Computed values

In3Pd3Pt3ScZr2 in #44
functional: MACE-MPA-0 (machine-learned potential)
remark: doubtful: the cell and its end members may not have kept one structure
mixing energy relative to ScPtPdIn and ZrPtPdIn in the F-43m structure: 0.774 meV/atom